formula; space group; case; functional; isotropic ¹¹B hyperfine coupling a [MHz]; axial ¹¹B hyperfine coupling b (A∥ = a + 2b) [MHz]; quadrupole coupling eQVzz/h of ¹¹B [MHz]; net spin on the atom (in its Voronoi cell) [electrons]
BN; F-43m; interstitial N, charge +1, spin 1, about D2d symmetry, nucleus: B with 4 N at 1.56 to 1.59 Å, 3.85 Å from the atom with the most spin, mean of 4 alike; PBEsol on HSE06 geometries; -0.27; 0.32; 0.34; 0.000